{"compound": "Sn₂CdI₆", "space_group": "No. 12", "system": "2D slab, N = 2 layers", "method": "DFT (LDA)", "calculated electronic band gap [eV]": 1.77}
{"compound": "Pt₃NiPd₈Co₄", "space_group": "No. 160", "method": "DFT-PBEsol", "calculated electronic band gap [eV]": 0.00}
{"compound": "V2CS", "space_group": "R-3m", "system": "(11-20) surface, 9.1 Å film", "method": "SG4", "calculated electronic band gap [eV]": 0.00}
{"compound": "Pd₃MoHf₄", "space_group": "No. 123", "method": "hybrid DFT (HSE06)", "calculated electronic band gap [eV]": 0.00}
{"compound": "NiFeCu₂Zr₈", "space_group": "No. 89", "method": "hybrid DFT (HSE06)", "calculated electronic band gap [eV]": 0.00}
{"compound": "PdPt₂Ca₄", "space_group": "No. 166", "method": "sX-LDA", "calculated electronic band gap [eV]": 0.00}
{"compound": "Mo₃V₅ (110) surface", "space_group": "No. 123", "system": "6.4 Å slab", "method": "hybrid DFT (HSE06)", "calculated electronic band gap [eV]": 0.00}
{"compound": "MgBa₂H₆ (111) surface", "space_group": "No. 225", "system": "4.6 Å slab", "method": "hybrid DFT (HSE06)", "calculated electronic band gap [eV]": 3.80}
{"compound": "Zr6CuAs2", "space_group": "P-62m", "method": "hybrid DFT (HSE06)", "calculated electronic band gap [eV]": 0.00}
{"compound": "diarsenic triselenide", "space_group": "No. 164", "method": "DFT (LDA)", "calculated electronic band gap [eV]": 0.27, "expt.": "As2Se3 (amorphous): optical gap 1.76 eV (298 K, Tauc gap)"}
{"compound": "MnAl2Ge", "system": "(001) film, about 8 Å thick (on the ordered crystal's own axes), with Ga for the outermost Al", "method": "BEEF-vdW", "calculated electronic band gap [eV]": 0.00}
{"compound": "CdAg₂SiS₂Te₂", "space_group": "No. 42", "method": "hybrid DFT (HSE06)", "calculated electronic band gap [eV]": 0.91}
{"compound": "ScHfZn2", "system": "(110) film, about 9 Å thick, with Zr for the outermost Hf", "method": "hybrid DFT (HSE06)", "calculated electronic band gap [eV]": 0.00}
{"compound": "Mo₃Nb₂Ti", "space_group": "No. 38", "method": "hybrid DFT (HSE06)", "calculated electronic band gap [eV]": 0.00}
{"compound": "Pt₂LaGe", "space_group": "No. 63", "method": "hybrid DFT (HSE06)", "calculated electronic band gap [eV]": 0.00}
{"compound": "Zr2Co3Al", "space_group": "P63/mmc", "system": "(10-10) surface, 13.1 Å film", "method": "hybrid DFT (HSE06)", "calculated electronic band gap [eV]": 0.00}
{"compound": "TiPt2CuAl2", "space_group": "P2/m", "method": "HSEsol", "calculated electronic band gap [eV]": 0.00}
{"compound": "Cs2CuBrCl6", "space_group": "I4/mmm", "method": "SG4", "calculated electronic band gap [eV]": 0.63}
{"compound": "Fe₂CsSb₂", "space_group": "No. 139", "method": "TM", "calculated electronic band gap [eV]": 0.00}
{"compound": "cobalt monotelluride", "space_group": "No. 129", "system": "2D slab, N = 3 layers", "method": "hybrid DFT (HSE06)", "calculated electronic band gap [eV]": 0.00}
{"compound": "Mg2Ru2Sn", "system": "(100) film, about 10 Å thick (on the ordered crystal's own axes)", "method": "HISS", "calculated electronic band gap [eV]": 0.00}
{"compound": "PtIr", "system": "thin film exposing the (001) face, ~8 Å thick, outermost Ir replaced by Co", "method": "DFT (r2SCAN)", "calculated electronic band gap [eV]": 0.00}
{"compound": "TaMo2Se6", "space_group": "Cm", "method": "HSE06+D3(BJ)", "calculated electronic band gap [eV]": 0.00}
{"compound": "ordered CaPdSn₀.₅Ge₁.₅", "space_group": "No. 8", "method": "SOGGA", "calculated electronic band gap [eV]": 0.00}
{"compound": "Al₃Ga₃InN₇", "space_group": "No. 8", "method": "DFT (r2SCAN)", "calculated electronic band gap [eV]": 2.20}
{"compound": "magnesium metagermanate", "system": "thin film exposing the (110) face, around 8 Å in thickness", "method": "HISS", "calculated electronic band gap [eV]": 4.60}
{"compound": "Pt4S3Se5", "space_group": "Pm", "system": "sheet, 1 layer", "method": "HSE12s", "calculated electronic band gap [eV]": 2.06}
{"compound": "Cu₂LaP₂ (10-11) surface", "space_group": "No. 164", "system": "12.1 Å slab", "method": "HISS", "calculated electronic band gap [eV]": 0.00}
{"compound": "V₃BC", "space_group": "No. 63", "method": "DFT-PBEsol", "calculated electronic band gap [eV]": 0.00}
{"compound": "LaLi₂NaP₂ (11-20) surface", "space_group": "No. 164", "system": "10.7 Å slab", "method": "hybrid DFT (HSE06)", "calculated electronic band gap [eV]": 1.55}
{"compound": "ordered LuMo₀.₅W₀.₅N₃", "space_group": "No. 146", "method": "hybrid DFT (HSE06)", "calculated electronic band gap [eV]": 2.39}
{"compound": "GaIr₂LaGe", "space_group": "No. 129", "method": "hybrid DFT (HSE06)", "calculated electronic band gap [eV]": 0.00}